## Ag₂S₆Sc₂Sn (#12)
DFT (r2SCAN) results
a: 6.444 Å
b-axis length: 11.22 Å
cell length c: 6.665 Å
mass per unit volume: 4.362 g/cm^3
mean nearest-neighbor separation: 2.561 Å
lattice parameter β (conventional cell): 103.1 degrees

## pseudobrookite-type Al₂O₅Ti, Ti-site Fe, 1 in every 6 substituted
hybrid DFT (HSE06) results
a: 3.613 Å
b-axis length: 9.324 Å
cell length c: 9.548 Å
average of the 6 shortest interatomic distances from the doping site: 1.943 Å
atomic volume change ΔΩ/Ω0: -0.488 %

## Ba₂O₅Y₂ (#12)
hybrid DFT (HSE06) results
a: 12.33 Å
b-axis length: 4.278 Å
cell length c: 7.089 Å
mass per unit volume: 5.692 g/cm^3
mean nearest-neighbor separation: 2.342 Å
lattice parameter β (conventional cell): 123.8 degrees

## Hf₂PSe (#160), P-site As, 14.3% As substitution
DFT (r2SCAN) results
a: 3.648 Å
cell length c: 19.68 Å
average of the 6 shortest interatomic distances from the doping site: 2.630 Å
atomic volume change ΔΩ/Ω0: 0.777 %

## SrAuAg2 (R3m)
DFT (r2SCAN) results
a: 4.709 Å
cell length c: 15.38 Å
mass per unit volume: 8.438 g/cm^3
mean nearest-neighbor separation: 2.877 Å
min. internuclear distance: 2.778 Å

## zinc-blende HgSe (F-43m), Mg substituting for Hg, 1 in 16
DFT (r2SCAN) results
a: 6.169 Å
average of the 4 shortest interatomic distances from the doping site: 2.590 Å
atomic volume change ΔΩ/Ω0: -0.715 %

## cubic perovskite BaNbO3 (Pm-3m), Zr substituting for Nb, 14.3% Zr
DFT (r2SCAN) results
a: 4.114 Å
average of the 6 shortest interatomic distances from the doping site: 2.103 Å
atomic volume change ΔΩ/Ω0: 1.040 %

## TaMn4Al3 (P4/mmm)
DFT (r2SCAN) results
a: 3.140 Å
cell length c: 11.71 Å
mass per unit volume: 6.926 g/cm^3
mean nearest-neighbor separation: 2.653 Å
min. internuclear distance: 2.651 Å